V$_2$S [P4/nmm] by r2SCAN+rVV10 -> unscreened plasma frequency 2.25 eV, √⟨v_F²⟩ 2.21 ×10⁵ m/s, product of electrical resistivity ρ and carrier mean free path λ 23.3 ×10⁻¹⁶ Ω m², minimum plasma frequency 1.30 eV, maximum plasma frequency 2.59 eV, ρ × λ (best axis) 17.6 ×10⁻¹⁶ Ω m²